Computed values

| compound | space group | system | functional | work function φ [eV] |
|---|---|---|---|---|
| orthorhombic HfZr2C2 | Fddd | (013) surface | r²SCAN | 3.44 |
| cubic Sc16GaGe7Se32 | P-43m | (100) surface | r²SCAN | 4.35 |
| trigonal Sb3TeS2 | P-3m1 | (0001) surface | r2SCAN+D4 | 4.28 |
| YNi4In6 | P-6m2 | (11-20) surface, no spin | r²SCAN | 4.21 |
| monoclinic TiTe3 | P21/m | (10-2) surface | r2SCAN+D4 | 4.56 |
| MAB phase Mn2AlB2 | Cmmm | (061) surface | r²SCAN | 4.39 |
| tetragonal Cu3Ag4 | I4/mmm | (001) surface | r²SCAN | 4.19 |
| tetragonal Nb5As4 | I4/m | (210) surface | r²SCAN | 3.95 |
| tetragonal ZrCuGa2 | P4/mmm | (211) surface | r²SCAN | 3.80 |
| ZrBeSi | P63/mmc | (10-11) surface | r²SCAN | 3.68 |
| Sc2ZrO | Cmmm | (130) surface | r2SCAN+rVV10 | 3.99 |
| Sr3Au2Zn3 | Cmcm | (041) surface | r²SCAN | 2.76 |